Simulation summary

Task: estimate the HSE06 on r²SCAN geometries result for an O atom (bonded to 2 In, 1 Ga and 1 Zn at 1.88 to 2.26 Å) in a-InGaZnO$_{4}$ model prepared by cooling at 3 K/ps (sample 7, generated by quenching, no defect introduced) (remark: such values missed their lab check; a learned potential made the glass).
Answer: quadrupole coupling C_Q of ¹⁷O -2.51 MHz

Q: What does DFT (r2SCAN) give for a Ga atom (bonded to 4 O; to 5 O without the defect; 3.79 Å from the defect) at an O vacancy holding one H (charge +1; as H on metal; the missing O was bonded to 2 Ga and 1 Zn; nearest metals Ga at 2.0 Å, Ga at 2.0 Å, Zn at 2.9 Å, Ga at 3.2 Å and Ga at 3.3 Å) in a-InGaZnO (In:Ga:Zn = 1:3:2) (remark: such values missed their lab check; a learned potential made the glass)?
A: The quadrupole coupling C_Q of ⁷¹Ga is 24.7 MHz and the field-gradient asymmetry η is 0.42.

Task: estimate the DFT (PBEsol) result for a (111) SrTiO$_{3}$/CaTiO$_{3}$ perovskite SL (3 and 1 cation planes in turn, stress-free, space group R3, pseudocubic axes a ≤ b ≤ c) (remark: not checked against measurements).
Answer: lattice constant a 3.877 Å, lattice constant b 3.877 Å, lattice constant c 3.877 Å, volume per formula unit 58.29 Å³ and mean bond angle at the anions that join octahedra 164.9 degrees

Q: What does rev-vdW-DF2//r²SCAN+rVV10 give for the reaction Hf(MeCp)2Me(OMe) → C14H19HfO* + H* (by C-H scission; Hf(MeCp)2Me(OMe) = methoxo(methyl)bis(methylcyclopentadienyl)hafnium) at a full inhibitor layer of butanal (bound by butanal → C4H7O* + ½ H2; 3.8 per nm²) on bare Ru(0001) (1.57 nm² cell) (remark: not checked against measurements; the inhibitors move aside, over an unknown barrier)?
A: The transition-state energy (relative to the separated reactants) is 1.05 eV, the activation barrier (from the adsorbed state) is 1.76 eV and the shift of the transition-state energy by the inhibitor (inhibited less uninhibited surface, each at its best site) is 2.78 eV.